Computed values

Q: What does DFT (r2SCAN) give for a neutral vacant aluminum site (Va_{Al}) (10-fold site) in PtCuAl4 [R-3m] (24-atom cell, from the pure elements) (remark: doubtful)?
A: The energy of formation is 2.3 eV.

Q: What does DFT (PBE) give for a neutral platinum-on-tellurium antisite defect (Pt_{Te}) in PtSeTe [P3m1] (27-atom cell, from the pure elements) (remark: doubtful: it includes the strain energy of another functional's geometry)?
A: The energy of formation is 0.9 eV.

Q: What does PET-OMAD-S (machine-learned potential) give for a neutral vacant scandium site (Va_{Sc}) in ScNbS2Se2 [P3m1] (24-atom cell, from the pure elements) (remark: doubtful: it includes the strain energy of another functional's geometry)?
A: The energy of formation is 5.4 eV.

Q: What does DFT-LDA give for a neutral H interstitial in trigonal Se [P3221] (27-atom cell, from the pure elements) (remark: doubtful: it includes the strain energy of another functional's geometry)?
A: The energy of formation is 0.4 eV.

Q: What does DFT (PBEsol) give for a neutral copper interstitial defect (Cu_{i}) in ordered Sn0.5Ge2.5N4 [Pm] (28-atom cell, from the pure elements)?
A: The energy of formation is 2.1 eV.

Q: What does PET-OMAD-S (machine-learned potential) give for a neutral vacant niobium site (Va_{Nb}) in delta′-NbN [P63/mmc] (36-atom cell, N-rich)?
A: The energy of formation is -1.0 eV.

Q: What does DFT (r2SCAN) give for a neutral Mo interstitial in W3MoS2Se6 [Cm] (24-atom cell, from the pure elements) (remark: doubtful: it includes the strain energy of another functional's geometry)?
A: The energy of formation is 3.8 eV.

Task: estimate the DFT (PBE) result for a neutral O vacancy (next to 1 Ti and 2 Zr) in HfZr2TiO8 [Cmmm] (24-atom cell, from the pure elements) (remark: doubtful: it includes the strain energy of another functional's geometry).
Answer: energy of formation 6.3 eV

Q: What does DFT-LDA give for a neutral tellurium-on-bismuth antisite defect (Te_{Bi}) in a sheet of Bi2Sb2SeTe5 (20-atom cell, from the pure elements) (remark: doubtful: it includes the strain energy of another functional's geometry)?
A: The energy of formation is 1.1 eV.

Task: estimate the DFT-LDA result for a neutral vacant nitrogen site (Va_{N}) (site 6 of 6) in In5GaN6 [P3m1] (36-atom cell, from the pure elements) (remark: doubtful: it includes the strain energy of another functional's geometry).
Answer: energy of formation 2.3 eV

Task: estimate the DFT (PBE) result for a neutral vacant tantalum site (Va_{Ta}) in Ta2O5 [Cmmm] (under +1.5% of biaxial strain in the (001) plane, 42-atom cell, Ta-rich).
Answer: energy of formation 17.3 eV

Task: estimate the rev-vdW-DF2 result for a neutral Te-on-Se antisite (6-fold site) in GeBi2Se2Te2 [R3m] (28-atom cell, from the pure elements).
Answer: energy of formation 0.5 eV